DFT (LDA) predicts that ScInN2 (P4/mmm) (+3.6% uniaxial strain along [110], other dimensions held) has an E_strain of 14.78 meV atom⁻¹ and a uniaxial tensile stress (negative in compression) of 10.35 GPa. LAK predicts that Sr4Bi3 (I-43d) (under uniaxial strain of +2.4% in the [111] direction) has an E_strain of 1.575 meV atom⁻¹ and a uniaxial tensile stress (negative in compression) of 0.653 GPa. PET-OMat-S (machine-learned potential) predicts that Co3Ni2Si10 (R-3m) ((11-20) plane strained biaxially by -3%) has an E_strain of 20.86 meV atom⁻¹ and an avg. in-plane stress (+ = tension) of -9.399 GPa. MACE-MPA-0 (machine-learned potential) predicts that CoNi4Si10 (R-3m) (-3% uniaxial strain along [0001], other dimensions held) has an E_strain of 11.25 meV atom⁻¹ and a uniaxial tensile stress (negative in compression) of -9.536 GPa. PET-OMat-S (machine-learned potential) gives high-temperature tetragonal NbPO5 ((001) plane strained biaxially by -1%) an E_strain of 2.223 meV atom⁻¹ and an avg. in-plane stress (+ = tension) of -2.805 GPa. PET-OMAD-S+D3(BJ) (machine-learned potential) gives Cd3ZnSe4 (P3m1) (+1.5% shear strain between [11-20] and [1-100]) an E_strain of 0.251 meV atom⁻¹ and a tangential stress of 0.207 GPa. SevenNet-l3i5 (machine-learned potential) predicts that a two-dimensional (2D) nanosheet of ordered Ta0.5Nb0.5MoSe4 (uniaxially strained in-plane by -0.75%, normal to a shortest lattice vector) has an E_strain of 0.380 meV atom⁻¹ and a 2D uniaxial stress σ (positive in tension) of -0.485 N/m. PET-OMAD-S (machine-learned potential) predicts that AgBiOTe (P4/nmm) (under +1.12% shear between [100] and [001]) has an E_strain of 0.261 meV atom⁻¹ and a tangential stress of 0.356 GPa. DFT-PBE gives ordered Sn0.2Si0.8C (P3m1) ((0001) plane strained biaxially by -1.2%) an E_strain of 5.414 meV atom⁻¹ and an avg. in-plane stress (+ = tension) of -6.143 GPa. PET-MAD-S 1.6 (machine-learned potential) predicts that PbSnSeTe (P4/mmm) (uniaxially strained by +3% along [100], zero transverse strain) has an E_strain of 5.802 meV atom⁻¹ and a uniaxial tensile stress (negative in compression) of 1.952 GPa. DFT (LDA) gives GeBiSbTe4 (R3m) (under uniaxial strain of +2.4% in the [1-100] direction) an E_strain of 3.157 meV atom⁻¹ and a uniaxial tensile stress (negative in compression) of 1.372 GPa. PET-MAD-S 1.6 (machine-learned potential) predicts that Ta2Al3C4 (P63/mmc) (+2% uniaxial strain along [1-100], other dimensions held) has an E_strain of 5.808 meV atom⁻¹ and a uniaxial tensile stress (negative in compression) of 8.321 GPa. DFT-PBE predicts that Sc2AgGeN4 (P-6m2) (under +1.5% shear between [0001] and [11-20]) has an E_strain of 0.597 meV atom⁻¹ and a tangential stress of 0.953 GPa. PET-OMat-S (machine-learned potential) predicts that CaMgF4 (P4/mmm) ((100) plane strained biaxially by +1%) has an E_strain of 1.113 meV atom⁻¹ and an avg. in-plane stress (+ = tension) of 1.435 GPa. MACE-MPA-0 (machine-learned potential) predicts that Zr3Nb2O10 (C2/m) (-0.8% uniaxial strain along [100]) has an E_strain of 0.301 meV atom⁻¹ and a uniaxial tensile stress (negative in compression) of -1.093 GPa. DFT-r2SCAN gives CaPd2As2 (I4/mmm) ((001) plane strained biaxially by -4.5%) (remark: doubtful) an E_strain of 31.20 meV atom⁻¹.